Calculations on an In atom (bonded to 5 O; to 6 O without the defect; 3.18 Å from the defect) at interstitial H (charge -1; as H on metal; nearest metals In at 1.8 Å, Ga at 1.9 Å, In at 2.5 Å, Zn at 2.6 Å and In at 3.2 Å) in amorphous In-Ga-Zn oxide (In:Ga:Zn = 2:3:1) with r2SCAN (remark: such values missed their lab check, which had only other elements; a learned potential made the glass; usually not the lowest form at this charge) yield a ¹¹⁵In NQCC (C_Q) of -198 MHz and an electric-field-gradient (EFG) asymmetry η of 0.54.

With LC-ωPBE-D3(BJ)/SMD//B3LYP-D4, we obtain for the breaking of the silicon-silicon bond in SiH2F-SiH3 (a molecular model of silicon) by the NH2O⁻ ion in water (microsolvated by 3 extra waters, 1 mol/L etchant, associative route) (remark: this method missed its lab check) a ΔG_TS4 relative to the sum of the isolated reactants (H transfer, T = 25 °C) of 0.9 kJ/mol and a Gibbs free energy of the product complex relative to the separated reactants at 25 °C of -134.5 kJ/mol.